When Ti15HfCa8O40 (Cm) is calculated with r²SCANh, the calculated energy gap including spin-orbit interaction is 4.35 eV, the theoretical density is 3.76 g cm⁻³ and the decomposition energy (negative if stable) is 41 meV/atom.
We ran r²SCANh on Ta16PbSr7O48 (Cm) and found that its calculated energy gap including spin-orbit interaction is 4.18 eV, its theoretical density is 7.87 g cm⁻³ and its decomposition energy (negative if stable) is 1 meV/atom.
When Y12Si5S28 (P3) is calculated with HSE06 hybrid DFT, the calculated energy gap including spin-orbit interaction is 2.48 eV. In experiments on Y6Si2.5S14 (alloy, hexagonal, P63), the band gap is 2.4 eV.
When TiPt7Na16H16F64 (C2/m) is calculated with HSE06 hybrid DFT, the calculated energy gap including spin-orbit interaction is 4.59 eV.
We ran r²SCANh on SnCd7Ag16Si8S32 (Cm) and found that its calculated energy gap including spin-orbit interaction is 2.15 eV, its theoretical density is 4.50 g cm⁻³ and its decomposition energy (negative if stable) is 9 meV/atom.
We ran r²SCANh on In8Bi7LaO24 (P1) and found that its calculated energy gap including spin-orbit interaction is 3.69 eV, its theoretical density is 8.62 g cm⁻³ and its decomposition energy (negative if stable) is 44 meV/atom.
When Sc11InAl12N24 (Pm) is calculated with HSE06 hybrid DFT, the calculated energy gap including spin-orbit interaction is 4.24 eV, the theoretical density is 3.60 g cm⁻³ and the decomposition energy (negative if stable) is 189 meV/atom.
We ran r²SCANh on Be8Ge8BiAs3P12 (C2) and found that its calculated energy gap including spin-orbit interaction is 1.08 eV, its theoretical density is 4.13 g cm⁻³ and its decomposition energy (negative if stable) is 41 meV/atom.
We ran r²SCANh on Be16Ge8Si8SbP31 (P1) and found that its calculated energy gap including spin-orbit interaction is 1.44 eV, its theoretical density is 3.06 g cm⁻³ and its decomposition energy (negative if stable) is 12 meV/atom.
When Ti7ZrZn16O32 (C2) is calculated with r²SCANh, the calculated energy gap including spin-orbit interaction is 3.84 eV, the theoretical density is 5.43 g cm⁻³ and the decomposition energy (negative if stable) is 22 meV/atom.
When Mo8Cu15AgO32 (C2) is calculated with r²SCANh, the calculated energy gap including spin-orbit interaction is 2.20 eV, the theoretical density is 5.03 g cm⁻³ and the decomposition energy (negative if stable) is 59 meV/atom.
We ran HSE06 hybrid DFT on LaGd7Mo12O48 (Cm) and found that its calculated energy gap including spin-orbit interaction is 5.07 eV.